r2SCAN gives a neutral Ag vacancy in Ag3TaTe4 [P-43m] (Ag-rich) an E_f of 0.82 eV.
r2SCAN+rVV10 gives the (111) surface of BaCuFSe [No. 129] a γ_surf of 0.67 J/m^2.
RPBE predicts that the (111) surface of Lu2Ni21B6 [Fm-3m] has a ΔE_H (RPBE) of -0.56 eV.
r2SCAN+rVV10 predicts that As16Hg7Pt [No. 2] has a bulk modulus K of 39 GPa.
r2SCAN+rVV10 predicts that C2N2 [Pa-3] has a crystallographic density D_x of 1.29 g/cm³, an energy relative to competing phases of 754 meV/atom and an atomization energy per atom of 5.52 eV per atom.
r2SCAN+rVV10 predicts that PdZn15Sn16Sb16P16 [P1] has a maximum local magnetic moment of 0.26 μ_B, a magnetization of 0.00 T and a min(E_non-FM) − E_FM of -25 meV per magnetic atom.
r2SCAN gives BaMgP2O7 (barium magnesium pyrophosphate) [No. 14] a net magnetic moment μ of 0.00 μ_B/atom.
r2SCAN gives SSc6Se5 [No. 12] an elongation of the equilibrium crystal shape of 1.01, a flatness of the minimum-surface-energy crystal shape of 1.001, an area fraction of the dominant facet family in the Wulff shape of 67 %, an average surface energy γ_avg of the Wulff particle of 0.60 J/m^2, a formation energy E_f of 5 nm NPs of -1.771 eV per atom and a sphericity of the equilibrium crystal shape of 0.81.
r2SCAN+rVV10 predicts that LiNaTe2Zn [No. 156] has a formation energy from the elements of -0.90 eV per atom.
r2SCAN predicts that the (010) surface of CaN3Ti2 [No. 71] has an E_ads(F) from r2SCAN of -2.274 eV.
r2SCAN gives interstitial Cl (Cl_i) in CoB (cobalt monoboride) [No. 62] (remark: with one B atom pushed out of its site) a V(host + one Cl atom) − V(host) of 21.8 Å3.
r2SCAN gives the (101) surface of Mo2O6Sc [No. 136] a γ_surf of 1.17 J/m^2.